compound	system	method	remark	surface-normal component of the infrared intensity per cell [km/mol]
clean Si(001)-(2×1) surface	band of the rock of CH3 bonded to Si (mixed with the wag of SiH2 bonded to C and Ge; 2 modes per cell) at the reacting site after the step SiH3CH3(g) → SiH2CH3* + H* (at the two atoms of one dimer (bare Si and bare Ge)), 2.4 nm² cell	r2SCAN+rVV10	not checked against measurements; this method's intensities are noisy on Si and Ge, and weak ones by twofold or more; the product may have lower forms	110
Q³ α-cristobalite SiO₂(101) surface (4.9 SiOH nm⁻²)	band of the O-H stretch of hydrogen-bonded OH bonded to Si (the higher in wavenumber of 2 such; one mode per cell) at the reacting site after the step O-H* + SiPh(OMe)3 → O-SiPh(OMe)2* + MeOH, 1.6 nm² cell	r2SCAN+rVV10	not checked against measurements; the product may have lower forms	140